With r²SCAN, we obtain for a neutral B vacancy in SrRu2BGe2 in P4/mmm (24-atom cell) a DOS near EF (about ±0.4 eV) of 0.285 states/eV per atom.

With r²SCAN, we obtain for an Ir-for-Co substitution (6-fold site) in NbCoCu in Amm2, No. 38 (substitution level 1/12) a DOS near EF (about ±0.4 eV) of 0.924 states/eV per atom, a spin polarization P close to the Fermi level of -11.26 %, a net spin magnetisation per cell of 25.05 μ_B and a maximum site-projected spin moment of 1.816 μ_B.

With MS-B86bl, we obtain for purple gold (AuAl2) a DOS near EF (about ±0.4 eV) of 0.295 states/eV per atom.

Calculations on an Ir-for-Pt substitution in PtAl5 in I4/mcm, No. 140 (substitution level 1/4) with PBEsol (remark: doubtful) yield a DOS near EF (about ±0.4 eV) of 0.282 states/eV per atom.

Calculations on a 2D sheet of PtTa2Se6 with r2SCAN-L yield a DOS near EF (about ±0.4 eV) of 0.167 states/eV per atom.

With LDA, we obtain for Zr2Ti4VN7 in Imm2, No. 44 a DOS near EF (about ±0.4 eV) of 0.484 states/eV per atom.

Calculations on a Fe-for-Co substitution in TiCoSi in P-62m, No. 189 (substitution level 1/9) with r²SCAN yield a DOS near EF (about ±0.4 eV) of 0.613 states/eV per atom.

Calculations on a neutral Sc-site vacancy (site 2 of 6) in MgSc3N in P1, No. 1 (30-atom host supercell) with HSE06 yield a DOS near EF (about ±0.4 eV) of 0.644 states/eV per atom.

Calculations on a neutral O interstitial in Rb2Sc2Bi2Se in I4/mmm (35-atom cell) with HSE06 yield a DOS near EF (about ±0.4 eV) of 0.087 states/eV per atom.

Calculations on a neutral Si-site vacancy in Y2Rh3Si in R-3m, No. 166 (24-atom host supercell) with PBEsol yield a DOS near EF (about ±0.4 eV) of 0.515 states/eV per atom.

With r2SCAN+rVV10, we obtain for a Fe-for-Cr substitution (site 3 of 3) in MoCr7 in R-3m, No. 166 (substitution level 1/28) (remark: doubtful: the cells may be in different spin or electronic states, so their differences needn't come from the stated change) a DOS near EF (about ±0.4 eV) of 0.257 states/eV per atom, a spin polarization P close to the Fermi level of 5.26 %, a net spin magnetisation per cell of 1.764 μ_B and a maximum site-projected spin moment of 2.590 μ_B.

Calculations on ScZrRh6 in P4/mmm, No. 123 with r²SCAN yield a DOS near EF (about ±0.4 eV) of 0.873 states/eV per atom.